First-principles data

PET-OMat-S (machine-learned potential) predicts that neutral molybdenum on the tellurium site (site 3 of 4) in Mo₃VTe₈ [Imm2] (24-atom cell, from the pure elements) (remark: doubtful: it includes the strain energy of another functional's geometry) has a formation energy E_f of 4.02 eV.